crystal & space group & functional & result \\
\hline
Th2Ni2Te & C2/m, #12 & r2SCAN & maximum ρλ over the transport axes 79.5 ×10⁻¹⁶ Ω m² \\
Cr2NiRu & I4/mmm & r2SCAN & maximum ρλ over the transport axes 13.1 ×10⁻¹⁶ Ω m² \\
CaLa5Te6 & C2/m, #12 & r2SCAN+rVV10 & maximum ρλ over the transport axes 24.8 ×10⁻¹⁶ Ω m² \\
Sc2HfGe2 & P4/mbm, #127 & r2SCAN & maximum ρλ over the transport axes 21.1 ×10⁻¹⁶ Ω m² \\
Sc2MgAg2 & P4/mbm, #127 & r2SCAN & maximum ρλ over the transport axes 16.1 ×10⁻¹⁶ Ω m² \\
Ni6ZnGa5 & Cmmm, #65 & r2SCAN & maximum ρλ over the transport axes 7.95 ×10⁻¹⁶ Ω m² \\
Sr2In3 & Fdd2, #43 & r2SCAN & maximum ρλ over the transport axes 38.1 ×10⁻¹⁶ Ω m² \\
CaPd3Pt2 & P6/mmm & r2SCAN & maximum ρλ over the transport axes 13.7 ×10⁻¹⁶ Ω m² \\
Hf2Mn3Al & R-3m, #166 & r2SCAN & maximum ρλ over the transport axes 24.4 ×10⁻¹⁶ Ω m² \\
Hf3NiAl3Si2 & P-62m, #189 & r2SCAN & maximum ρλ over the transport axes 35.8 ×10⁻¹⁶ Ω m² \\
CrMn2GeN & P-4m2, #115 & r2SCAN & maximum ρλ over the transport axes 44.4 ×10⁻¹⁶ Ω m² \\
Mg5Pd6Al & Immm, #71 & r2SCAN & maximum ρλ over the transport axes 9.91 ×10⁻¹⁶ Ω m² \\
Y4RuIr2 & R-3m, #166 & r2SCAN & maximum ρλ over the transport axes 25.3 ×10⁻¹⁶ Ω m² \\
FeRhSe2 & P-4m2, #115 & r2SCAN+rVV10 & maximum ρλ over the transport axes 230 ×10⁻¹⁶ Ω m² \\
Hf2Zr3P2Te4 & R-3m, #166 & r2SCAN+rVV10 & maximum ρλ over the transport axes 216 ×10⁻¹⁶ Ω m² \\
Sr2InSn2 & P4/mnc, #128 & r2SCAN & maximum ρλ over the transport axes 183 ×10⁻¹⁶ Ω m² \\
Mg4RhPd2 & Cmmm, #65 & r2SCAN & maximum ρλ over the transport axes 16.2 ×10⁻¹⁶ Ω m² \\
Pd2Sn & Pnma, #62 & r2SCAN & maximum ρλ over the transport axes 18.2 ×10⁻¹⁶ Ω m² \\
Sr3Sb & Pnma & r2SCAN+rVV10 & maximum ρλ over the transport axes 275 ×10⁻¹⁶ Ω m²; spin polarization of the current 99 % \\
LaSnSb & Cmcm, #63 & r2SCAN+rVV10 & maximum ρλ over the transport axes 34.9 ×10⁻¹⁶ Ω m² \\
Ti2CoNiIr2Ga2 & P-4m2, #115 & r2SCAN & maximum ρλ over the transport axes 15.4 ×10⁻¹⁶ Ω m² \\
Y2PtGa3 & Fmmm, #69 & r2SCAN & maximum ρλ over the transport axes 33.4 ×10⁻¹⁶ Ω m² \\
VS2 & R-3m, #166 & r2SCAN+rVV10 & maximum ρλ over the transport axes 863 ×10⁻¹⁶ Ω m²; spin polarization of the current -21 % \\
AcCd5 & P6/mmm, #191 & r2SCAN & maximum ρλ over the transport axes 21.9 ×10⁻¹⁶ Ω m² \\
SrScPt2Ga & I-4m2, #119 & r2SCAN & maximum ρλ over the transport axes 20.0 ×10⁻¹⁶ Ω m² \\
Zr2IrGe2 & C2/m, #12 & r2SCAN & maximum ρλ over the transport axes 37.6 ×10⁻¹⁶ Ω m² \\
Sr2CaYS4 & P2/m & r2SCAN & maximum ρλ over the transport axes 33.2 ×10⁻¹⁶ Ω m² \\
Zn2In2Sn & P2/m, #10 & r2SCAN & maximum ρλ over the transport axes 9.83 ×10⁻¹⁶ Ω m² \\
ordered Zr0.75Ti0.25Sb & R3, #146 & r2SCAN & maximum ρλ over the transport axes 19.3 ×10⁻¹⁶ Ω m² \\
Ca3PdGa2 & Pnma, #62 & r2SCAN & maximum ρλ over the transport axes 44.4 ×10⁻¹⁶ Ω m² \\
YCo2Rh2B4 & P4_2mc, #105 & r2SCAN & maximum ρλ over the transport axes 88.2 ×10⁻¹⁶ Ω m² \\
CaMg2CuAu4 & R-3m, #166 & r2SCAN & maximum ρλ over the transport axes 28.1 ×10⁻¹⁶ Ω m² \\